Calculated properties

According to ωB97X-D3(BJ), gaseous Nb(O)Et3⁻ (doublet, anion of: triethyloxoniobium) has a Nb partial atomic charge (Hirshfeld) of 0.64 e, an O partial atomic charge (Hirshfeld) of -0.54 e, a least positive Hirshfeld charge on one ethyl ligand of -0.38 e, a most positive Hirshfeld charge on one ethyl ligand of -0.35 e, a Hirshfeld N$_{α}$ − N$_{β}$ for the Nb atom of 0.84 and a Hirshfeld N$_{α}$ − N$_{β}$ for the O atom of 0.00.